- orthorhombic MgTa (space group Cmme): DFT-r2SCAN ρ 8.74 g/cm3, energy above the convex hull of competing phases 77 meV per atom, cohesion energy 4.76 eV per atom, N(E_F) 0.77 per eV per atom
- Ga2SiS5 (space group P2): r2SCAN+rVV10 ρ 3.21 g/cm3, energy above the convex hull of competing phases 12 meV per atom, cohesion energy 4.06 eV per atom
- monoclinic Ba4CoFeN4 (space group P21/m): DFT-r2SCAN ρ 5.38 g/cm3, energy above the convex hull of competing phases 16 meV per atom, cohesion energy 4.34 eV per atom
- Au4S (space group Pm): r2SCAN+rVV10 ρ 13.95 g/cm3, energy above the convex hull of competing phases 122 meV per atom, cohesion energy 3.58 eV per atom, N(E_F) 0.27 per eV per atom
- monoclinic NRb (space group C2/m): DFT-r2SCAN ρ 3.24 g/cm3, energy above the convex hull of competing phases 79 meV per atom, cohesion energy 2.83 eV per atom
- Ni2Cr2Se5 (space group C2/m): r2SCAN+rVV10 ρ 6.15 g/cm3, energy above the convex hull of competing phases 59 meV per atom, cohesion energy 3.99 eV per atom
- Co2Au2Se5 (space group P21/m): r2SCAN+rVV10 ρ 8.33 g/cm3, energy above the convex hull of competing phases 56 meV per atom, cohesion energy 3.66 eV per atom
- In2TeO6 (space group P321), no spin: DFT-r2SCAN ρ 6.76 g/cm3, cohesion energy 4.26 eV per atom